First-principles data

intermetallic FePd$_2$Pt$_2$ (I4/mmm) / r2SCAN / minimum unscreened plasma energy over polarizations: 2.14 eV / lowest volume plasmon energy E$_p$: 22.46 eV / spectral width of the hyperbolic regime: 0.00 eV